Compound & System & Method & Remark & BE(Cr 2p3/2) relative to E$_{vac}$ of the surface prior to adsorption (single-line experimental calibration) [eV] \\
\hline
(-111)-oriented monoclinic HfO$_2$ after surface hydroxylation (2.3 × 10¹⁴ terminal and 2.3 × 10¹⁴ bridging OH groups/cm²) & Cr atom (in C5CrO5; bonded to 5 C, and to O of the surface) of the adsorbed product of the step Cr(CO)6 → Cr(CO)5* + CO, adsorbate coverage of 0.76 per nm² & r2SCAN ΔSCF on r2SCAN+rVV10 geometries & its lab check passed, but had no case like this; its calibration, in a metal, may not carry over; the product may have lower forms; less sure for a transition metal in a compound & 580.34 \\